DFT results

Q: What does PBE give for a two-dimensional (2D) nanosheet of WNb3S4Se4 (uniaxial strain of +1% in the sheet plane, transverse to the shortest primitive vector)?
A: The N(E) within ~0.2 eV of E_F is 0.603 states/eV per atom.

Task: estimate the PBEsol result for Cd3Zr (space group Pm-3m).
Answer: N(E) within ~0.2 eV of E_F 0.785 states/eV per atom, average electron speed at the Fermi level 4.018 10⁵ m/s, Voigt–Reuss–Hill shear modulus 36.37 GPa, Hill Young's modulus E_H 96.31 GPa, elastic stiffness coefficient c11 114.5 GPa and elastic stiffness coefficient c12 79.48 GPa

Task: estimate the LDA result for WMoN2 (space group P-3m1) (-0.5% biaxial strain in the (0001) plane).
Answer: N(E) within ~0.2 eV of E_F 0.416 states/eV per atom and average electron speed at the Fermi level 7.699 10⁵ m/s

Q: What does MACE-MPA-0 (machine-learned potential) give for TaScO4 (space group C2/m)?
A: The average volume per atom is 14.0 Å3/atom.

Task: estimate the SevenNet-0 (machine-learned potential) result for VTiHf2O8 (space group Cm) ((100)-plane biaxial strain: -2%).
Answer: average volume per atom 13.1 Å3/atom

Task: estimate the PBE result for YPS4 (space group I-4).
Answer: wavenumber of the lowest-lying optical phonon at the Brillouin zone centre (negative if imaginary) 64.47 cm-1, direction-averaged optical dielectric constant 5.960 and static refractive index n(0) averaged over directions 2.441

Q: What does LDA give for Bi5SbS6 (space group P3m1)?
A: The average volume per atom is 25.5 Å3/atom.

Task: estimate the PBE+D3(BJ) result for AlB7N6P2 (space group Pm) (at 1.5 GPa).
Answer: average volume per atom 11.2 Å3/atom

Q: What does RPBE give for Na2PO8Cl (space group P3) (-1.5% uniaxial strain along [0001]) (remark: doubtful: it relaxed to a cell whose proportions differ from the given one's by over 8%)?
A: The energy relative to the unstrained structure is 0.339 meV per atom and the uniaxial stress σ (positive in tension) is -0.234 GPa.

Task: estimate the PBEsol result for Sn2CO2 (space group I-4m2) (under an applied pressure of 3 GPa).
Answer: unit-cell edge length a 3.462 Å, unit-cell edge length c 11.51 Å, crystallographic density D_x 6.774 g/cc, avg. NN distance r_NN 2.026 Å, minimum distance from O to its nearest neighbors 1.999 Å and distance from O to its farthest first-shell neighbor 1.999 Å

Task: estimate the PBE result for zincblende InP.
Answer: crystallographic density D_x 4.563 g/cc, avg. NN distance r_NN 2.583 Å, unit-cell edge length a 5.965 Å and In-site bond length averaged over the 4 nearest neighbours 2.583 Å
When InP (F-43m) is measured, the density is 4.79 g/cm³ (theoretical density) and a = 5.869 Å (zincblende, table headed low temperature).

Task: estimate the AM05 result for fcc Pt (under an applied pressure of 5 GPa).
Answer: N(E) within ~0.2 eV of E_F 1.724 states/eV per atom and average electron speed at the Fermi level 4.466 10⁵ m/s